Calculated properties

Within HSE06@PBE, a freestanding sheet of BiSbS3 (ε_biax = +1.5% in plane) is found to have a calculated band gap of 1.27 eV.